Simulation summary

SiI2CH2CHCH2 adsorbed on Si-terminated NiSi2(111) by RPBE//rev-vdW-DF2 (remark: the same calculation in rev-vdW-DF2 missed its lab check) => formation energy referenced to gas-phase CH₄, SiH₄, HI and H₂ 1.64 eV
gas-phase formation of Ta(OOH)F₄ and HF from TaF₅ and H₂O₂ by protonolysis by PBE0-D3(BJ)//ωB97X-D3(BJ) (remark: the same calculation in ωB97M-V missed its lab check on transition metals' reaction enthalpies) => heat of reaction ΔH at 298 K 17.0 kJ/mol